First-principles data

1. W(CH3C(CH2)(CH3)N) adsorbed on W(110): rev-vdW-DF2 d_min(W_ads-W_surf) 2.49 Å, shortest N–W bond length between adsorbate and surface 2.08 Å, W–C bond distance in the adsorbate 2.15 Å, max. C-C bond length (adsorbate) 1.54 Å, C–N bond distance in the adsorbate 1.51 Å